At the r²SCAN+U level, vanadium ferrite (#12) shows a magnetic moment on the vanadium atom of 1.46 Bohr magnetons.
At the r²SCAN level, NiPd4Ag (P4/mmm) shows a magnetic moment on the nickel atom of 1.11 Bohr magnetons.
According to r²SCAN+U+rVV10, Cs2KTiBr6 (#71) has a magnetic moment on the titanium atom of 0.88 Bohr magnetons.
At the r²SCAN level, ordered Ba0.6Ca0.4 (#63) shows a magnetic moment on the calcium atom of -0.07 Bohr magnetons.